Within SevenNet-l3i5 (machine-learned potential), Mg3Zn5O8 (space group P3m1) (P3m1 order with 38% unlike pairs) is found to have a formation energy of -1.9 eV per atom.
rhombohedral PbSiBiSb (space group R3m, No. 160) was studied in LAK (remark: doubtful: it includes the strain energy of another functional's geometry), where its formation energy equals 0.3 eV per atom.
Within LDA, tetragonal Ni9Pt2Mn (space group P4/mmm, No. 123) is found to have a calculated band gap of 0.0 eV.
orthorhombic HfTi3Si4 (space group Pmmm, No. 47) (at 7.5 GPa) was studied in PBEsol, where its density of states within about 0.2 eV of the Fermi level equals 0.481 states/eV per atom.
Within GLLB-SC, cubic In3GaP4 (space group P-43m, No. 215) (-1% biaxial strain in the (001) plane) is found to have a mean electron effective mass of 0.10 electron masses.
A 2D form of molybdenum(IV) sulfide (+1% biaxial strain in its plane) was studied in PBE, where its ionization potential equals 5.9 eV.
Within PBEsol, β-HGaO2 is found to have a calculated band gap of 3.4 eV. In the lab, HGaO2 (α, orthorhombic, Pnma) shows an optical gap of 5.27 eV (direct allowed, sol-gel film on quartz annealed at 300 C, UV-VIS absorption).
Within LDA, MnZnAsBr (space group P3m1) (at 4 GPa) is found to have a net magnetic moment of 1.1 μB per atom.
orthorhombic BaSrF2Cl2 (space group Imma, No. 74) (+0.5% uniaxial strain along [010]) was studied in PBE, where its lattice constant a equals 6.077 Å, its lattice constant b equals 6.154 Å, its lattice constant c equals 14.33 Å, its density equals 4.138 g/cm³, its mean distance to the nearest neighbour equals 2.767 Å and its shortest distance from Ba to its first shell of neighbours equals 2.679 Å.
cubic CoIrAl2 (space group Fm-3m, No. 225) was studied in PW91, where its density of states within about 0.2 eV of the Fermi level equals 0.415 states/eV per atom and its mean Fermi velocity equals 3.382 10⁵ m/s.
Within PBE, hexagonal CsRbMg2Br6 (space group P-6m2, No. 187) is found to have a hole mass (harmonic mean over directions) of 1.520 m_e.
Within LDA, InGa3Te4 (space group P3m1) is found to have a volume of 30 Å³ per atom.
HgCuBr2 (space group P-4m2) was studied in PBE+D4, where its lowest optical phonon at the zone centre (negative if imaginary) equals -73.67 cm⁻¹.
rhombohedral zinc tin trioxide (space group R3c, No. 161) (+2% biaxial strain in the (0001) plane) was studied in PBE, where its volume equals 12 Å³ per atom.
cubic LaYSc2O6 (space group Fm-3m, No. 225) was studied in PBEsol, where its volume equals 13 Å³ per atom.
Within HSEsol, Sn5SiGe6 (space group P31m) (+1% biaxial strain in the (0001) plane) (remark: doubtful: the step to a band edge, which was taken from another method's bands, may not hold here) is found to have a calculated band gap of 0.0 eV.